Formula  Symmetry  Functional  Remark  Formation energy [eV/atom]
Hf3NbC3N  Amm2  AM05  doubtful: it includes the strain energy of another functional's geometry  -1.2
Ca3Sr3Si10  No. 5  PBEsol  -  -0.4